First-principles data

Within r2SCAN+rVV10, a cubic SrF2(111)/cubic BN(110) junction is found to have an ideal work of separation (W_sep) of 1.09 J/m^2, a shortest distance across the interface of 1.51 Å and an interface dipole of -1.92 eV.
Within r2SCAN+rVV10, Fm-3m Au(111) on Fm-3m Cs2TeCl6(111) (remark: this method failed a lab check: work of separation) is found to have an ideal work of separation (W_sep) of 0.370 J/m^2.